Computed values

ωB97M-V//r2SCAN+rVV10 gives SiH3(NMe2) adsorbed on bare β-Si3N4(0001) (coverage 0.67 per nm², reacted: split into SiC2H8N (on N and Si) and H (on Si), 1 Si-H bond opened) (remark: not checked against measurements; the surface is metastable, as it has a lower form; other products may be lower) a reactive adsorption energy relative to the gas-phase molecule (negative = exothermic) of -5.82 eV.

optB86b-vdW predicts that multilayer MoS2 with 4 layers arranged as AbA–BcB–CaC–AcA (sites lettered from the bottom, anions in capitals) (remark: not checked against measurements) has a mean on-site electrostatic potential of layer 2 with respect to that of layer 1 (layers labeled from the bottom) of -50.3 mV, a mean on-site electrostatic potential of layer 3 with respect to that of layer 2 (layers labeled from the bottom) of -59.5 mV and a mean on-site electrostatic potential of layer 4 with respect to that of layer 3 (layers labeled from the bottom) of -9.2 mV.

CCSD(T)//PBE0-D3(BJ) gives the gas-phase reaction SnCl3(NEt2) → SnCl3(NHEt) + C2H4 (remark: not checked against measurements) a single-step barrier height in enthalpy at 298 K of 272.1 kJ mol⁻¹.

DFT (r2SCAN) predicts that Si-for-Ni substitution at the coincidence-site-lattice interface of NiAl(110) with O-terminated α-quartz SiO2(0001) (one solute atom per 1.74 nm², matched at 15:8 surface cells, rotated by 30°, SiO2 strained by 2.9% and 0.8%) (remark: not checked against measurements; an idealized interface, with no sites tried inside the SiO2; the partner has distorted; the conductor would break within itself first; the fracture surfaces are metastable; the bare oxygen-rich face may have a lower form) has an E_seg^FS, substitutional solute from bulk NiAl to the NiAl fracture surface (negative = bound) of -3.46 eV.

B2GP-PLYP-D3(BJ)//ωB97X-D3(BJ) gives dissociative electron attachment to gas-phase CFCl2Br yielding Br⁻ and CFCl2 (remark: not checked against measurements) an Eth (thermochemical, 0 K) of -0.80 eV.

RPBE predicts that a regular Si-O bond near the interface of monoclinic HfO2(001) on amorphous SiO2 (0.6 Å into the amorphous SiO2 from interface 1, total charge 0, reaction: Si-O + H2 → Si-H + H-O) (remark: one path at one site in one model; the bonds that change differ from those named; may include a change elsewhere in the stack; not checked against measurements) has an initial-state energy on the reaction path, measured from the bare neutral site and isolated H2 of 0.14 eV and an energy change from the isolated neutral site and gaseous H2 to the final state of 1.63 eV.

harmonic transition-state theory on optB88-vdW//rev-vdW-DF2 gives the reaction Si(CH3)2(N(C(CH3)(NCH3))(CH3))* → Me-amd* + Si(CH3)2* on Ru(0001) (Me-amd: N,N'-dimethylacetamidinate) (remark: the same calculation in rev-vdW-DF2 missed its lab check on barriers) a log10(k1/s⁻¹), forward step, T = 200 °C of 10.1, a log10(k1/s⁻¹), forward step, T = 300 °C of 10.8, a log10(k1/s⁻¹), forward step, T = 400 °C of 11.3 and a log10 of the reverse rate coefficient in s⁻¹ per surface site at 300 °C, for unit coverages of the reacting species of 7.3.

BEEF-vdW on rescaled rev-vdW-DF2 geometries gives As in place of one Si atom 2.5 Å below the Si-terminated tetragonal WSi2(112) surface (remark: the same calculation in rev-vdW-DF2 missed its lab check on pure metals) a formation energy of substitutional As at the Si site relative to AsH3(g) − 3/2 H2(g) and Si(s) of 0.22 eV and an E_segr from a like site at 4.4 Å depth to this site (negative if exothermic) of 0.09 eV.